r²SCAN run on NaCl-type mercury polonide finished: cell length a = 6.247 Å, calculated density = 11.16 g cm⁻³, average distance from each atom to its closest neighbor = 3.124 Å, average bond length from Po to its 6 closest atoms = 3.124 Å [experimental value: a = 6.25 Å (fcc), density = 11.1 g/cm³ (halite type)]
r²SCAN run on orthorhombic Au₂CuSn₃ (Cmcm, #63) finished: cell length a = 4.267 Å, lattice parameter b = 22.25 Å, lattice parameter c = 5.464 Å, calculated density = 10.41 g cm⁻³, average distance from each atom to its closest neighbor = 2.734 Å, shortest interatomic distance d_min = 2.673 Å
r²SCAN run on AlB2-type ScB2, Na substituting for Sc, 1 in 8 finished: cell length a = 3.137 Å, lattice parameter c = 3.565 Å, average distance from the impurity site to the 12 nearest atoms = 2.580 Å, lattice volume change on a per-atom basis = 0.743 %
r²SCAN run on monoclinic YScIn₂N₄ (C2/m, #12), Ge_In defect (site 2 of 2), 25% Ge finished: cell length a = 21.45 Å, lattice parameter b = 3.356 Å, lattice parameter c = 5.641 Å, average distance from the impurity site to the 6 nearest atoms = 2.251 Å, lattice volume change on a per-atom basis = -1.379 %
GGA-PBEsol run on Ca₃Ga₄Si₂, (110)-oriented film, about 8 Å thick (on the ordered crystal's own axes) finished: cell length a = 5.985 Å, lattice parameter b = 8.355 Å, average distance from each atom to its closest neighbor = 2.621 Å, vertical height h between the lowest and highest atoms = 6.851 Å
r²SCAN run on cubic BaCaZnIn (F-43m, #216) finished: cell length a = 7.982 Å
r²SCAN run on ScPd6Bi (P4/mmm) finished: cell length a = 5.717 Å, lattice parameter c = 4.037 Å, calculated density = 11.23 g cm⁻³, average distance from each atom to its closest neighbor = 2.804 Å, average bond length from Bi to its 12 closest atoms = 2.889 Å
r²SCAN run on orthorhombic V₆WMo (Amm2, #38), Mn_Mo defect, 1 in 4 finished: cell length a = 4.317 Å, lattice parameter b = 6.040 Å, lattice parameter c = 8.391 Å, average distance from the impurity site to the 8 nearest atoms = 2.555 Å, lattice volume change on a per-atom basis = -1.204 %